Calculated properties

* Cs2LiRhCl6 in P-3m1: HSE06 lattice constant a 7.314 Å, lattice constant c 6.134 Å